DFT results

r²SCAN+rVV10 run on BaGe2Rh2 (I4/mmm) finished: density of states within about 0.2 eV of the Fermi energy = 0.243 states/eV per atom
DFT (r2SCAN) run on Al3MoRu2 (P4/mmm), on the lattice of Ti3MoRu2 finished: density of states within about 0.2 eV of the Fermi energy = 0.650 states/eV per atom, G_VRH = 80.05 GPa, VRH Young's modulus = 203.7 GPa, C11 = 235.6 GPa, C12 = 105.3 GPa, C13 = 106.4 GPa
DFT (r2SCAN) run on Al6CaPd (P4/mmm) finished: density of states within about 0.2 eV of the Fermi energy = 0.282 states/eV per atom
vdW-DF3-opt2 run on L1₂-ordered AgPt3 (remark: doubtful) finished: density of states within about 0.2 eV of the Fermi energy = 0.936 states/eV per atom
DFT (LDA) run on Al2Mn (P4/mmm) finished: density of states within about 0.2 eV of the Fermi energy = 0.684 states/eV per atom, mean Fermi speed = 3.191 10⁵ m/s, degree of spin polarisation around E_F = 6.89 %, maximum site-projected spin moment = 1.262 μB
DFT (PBEsol) run on Co5Ge4Ni (Pm) finished: density of states within about 0.2 eV of the Fermi energy = 0.906 states/eV per atom, degree of spin polarisation around E_F = -18.86 %, maximum site-projected spin moment = 0.882 μB
SG4 run on Al4Mo2NbPt2 (C222), at 4 GPa finished: density of states within about 0.2 eV of the Fermi energy = 0.790 states/eV per atom
hybrid DFT (HSE06) run on AlGaNb6 (Pm-3) finished: density of states within about 0.2 eV of the Fermi energy = 1.111 states/eV per atom
DFT (LDA) run on AuBi4CuIn2 (P3m1), +1% biaxial strain in the (0001) plane, other dimensions held finished: density of states within about 0.2 eV of the Fermi energy = 0.506 states/eV per atom
DFT (PBEsol) run on AgY2 (P-62m), at 4 GPa finished: density of states within about 0.2 eV of the Fermi energy = 0.745 states/eV per atom
hybrid DFT (HSE06) run on cubic perovskite BaNbO3 (Pm-3m), at 3 GPa finished: density of states within about 0.2 eV of the Fermi energy = 0.172 states/eV per atom
hybrid DFT (HSE06) run on Ag2In2MgSr (P-3m1), +1% biaxial strain in the (0001) plane finished: density of states within about 0.2 eV of the Fermi energy = 0.376 states/eV per atom, average in-plane normal stress (+ tensile, − compressive) = 1.231 GPa
DFT (r2SCAN) run on Ru2CoPt4Cu (P4/mmm) finished: density of states within about 0.2 eV of the Fermi energy = 0.898 states/eV per atom, degree of spin polarisation around E_F = -17.70 %, maximum site-projected spin moment = 2.265 μB
rMS-RPBEl run on GeMnRhRu (F-43m) finished: density of states within about 0.2 eV of the Fermi energy = 0.570 states/eV per atom, mean Fermi speed = 2.683 10⁵ m/s, degree of spin polarisation around E_F = 92.71 %, maximum site-projected spin moment = 3.546 μB
DFT (r2SCAN) run on tantalum dioxide (I41/amd) finished: density of states within about 0.2 eV of the Fermi energy = 0.214 states/eV per atom, energy relative to the rutile phase = 27.76 meV/atom
DFT (PBEsol) run on CaPt2AlGa (P4/nmm), on the lattice of CaPt2AlSi finished: density of states within about 0.2 eV of the Fermi energy = 0.460 states/eV per atom, G_VRH = 31.70 GPa, VRH Young's modulus = 88.31 GPa, C11 = 157.5 GPa, C12 = 107.7 GPa, C13 = 137.7 GPa
DFT (r2SCAN) run on Ca5Cd4Sn (P4/mmm) finished: density of states within about 0.2 eV of the Fermi energy = 0.569 states/eV per atom
DFT (r2SCAN) run on Fe5Cu2Ni (R-3m) finished: density of states within about 0.2 eV of the Fermi energy = 0.849 states/eV per atom, degree of spin polarisation around E_F = -65.90 %, maximum site-projected spin moment = 2.995 μB
OFR2 run on BiLaO2 (R-3m) finished: density of states within about 0.2 eV of the Fermi energy = 0.152 states/eV per atom, mean Fermi speed = 10.43 10⁵ m/s
DFT (PBEsol) run on MnPd5 (Cmmm) finished: density of states within about 0.2 eV of the Fermi energy = 1.152 states/eV per atom, degree of spin polarisation around E_F = 12.72 %, maximum site-projected spin moment = 3.820 μB, M_orb for the most magnetic atomic species = 0.010 μB
hybrid DFT (HSE06) run on In2PbRb2Sn (P4mm) (remark: doubtful) finished: density of states within about 0.2 eV of the Fermi energy = 0.104 states/eV per atom
optB88-vdW run on Pb2SnZnTe4 (P4/mmm), at 8 GPa finished: density of states within about 0.2 eV of the Fermi energy = 0.221 states/eV per atom
MS2 run on Au3Bi (I4/mmm) finished: density of states within about 0.2 eV of the Fermi energy = 0.427 states/eV per atom, mean Fermi speed = 7.036 10⁵ m/s
MS-PBEl run on Hf2Zr4RuSn2 (Amm2) finished: density of states within about 0.2 eV of the Fermi energy = 1.007 states/eV per atom